compound & symmetry & system & method & calculated band gap [eV] & experiment \\
\hline
TaPO$_{5}$ & P4/nmm, #129 & under 20 GPa pressure & WC & 3.78 & - \\
omega-phase niobium & - & +1.5% uniaxial strain parallel to [1$\bar{1}$00] & HSEsol & 0.00 & unstrained Nb (phase not stated): band gap = 0 eV (a metal, no gap) \\
Rb2MgCdAs2 & P-4m2 & on the lattice of K2MgCdAs2 & BEEF-vdW & 0.64 & - \\
TiTa2C3 & C2/m & - & HSE12 & 0.00 & - \\
SnCuCa & P4/nmm, #129 & - & PBEsol+SOC & 0.00 & - \\
KTe (dipotassium ditelluride) & Pbam, #55 & ε$_{biax}$ = -2.4% in the (001) plane & DD-PBE0 & 1.70 & - \\
AlCuNi & Imm2, #44 & constrained to the PtCuAl lattice & DFT-HSE06 & 0.00 & - \\
RuPd$_{2}$Sc$_{3}$ & P4/mmm, #123 & - & DFT-HSE06 & 0.00 & - \\
hexagonal yttrium oxide & P$\bar{3}$m1, #164 & sheared by +5.4% between the [0001] and [11$\bar{2}$0] axes & DFT-HSE06 & 5.70 & unstrained Y2O3 (Ia-3): band gap = 5.6 eV (approximate) \\
InMg$_{2}$ & P$\bar{6}$2m, #189 & - & HSE12 & 0.00 & band gap = 0 eV (a metal, no gap) \\
Pd$_{3}$Mo & R$\bar{3}$m, #166 & - & DFT-HSE06 & 0.00 & - \\
In$_{3}$Cd$_{3}$P$_{3}$SeS$_{2}$ & Cm, #8 & - & DFT (LDA) & 0.43 & - \\